Calculated properties

formula  space group  system  functional  result
Ga2B3NP4  R3m  -  BLYP  density of states within about 0.2 eV of the Fermi level 0.050 states/eV per atom
BaRu2SiP  I4mm  -3% uniaxial strain along [001]  HSE06 hybrid DFT  density of states within about 0.2 eV of the Fermi level 0.302 states/eV per atom; energy relative to the unstrained cell 4.067 meV/atom; uniaxial stress, positive in tension -2.219 GPa